[PBEsol] Pb3ZrHfTiO9 (Pm) (remark: doubtful: the cell and its end members may not have kept one structure): ΔH_mix relative to Pb3ZrTi2O9 (Pm) and Pb3ZrHf2O9 (Pm) = 1.456 meV atom⁻¹